antifluorite dimagnesium stannide
functional: DFT (PBEsol)
lowest q = 0 optical phonon frequency ν_opt (minus sign if imaginary): 190.4 cm⁻¹